The band of the scissor of CH2 bonded to C and Si (one mode per cell) at the reacting site after the step O-H* + Si(nPr)Cl3 → O-Si(nPr)Cl2* + HCl on (101)-oriented alpha-cristobalite SiO2 with 4.9 Q3 Si-OH surface sites per nm² (lateral cell size 1.6 nm²) was studied in rev-vdW-DF2 (remark: not checked against measurements; the product may have lower forms), where its per-cell infrared absorption intensity for light polarized normal to the surface equals 2.8 km/mol.
The band of the rock of AsH2 bonded to Ge (one mode per cell) at the reacting site after the step AsH3(g) → AsH2* + H* (at the two atoms of one dimer (bare Ge and bare Ge)) on H/Si(001)-(2×1) (fully covered apart from the reacting sites) (lateral cell size 2.4 nm²) was studied in PBEsol (remark: not checked against measurements; the product may have lower forms), where its per-cell infrared absorption intensity for light polarized normal to the surface equals 0.8 km/mol.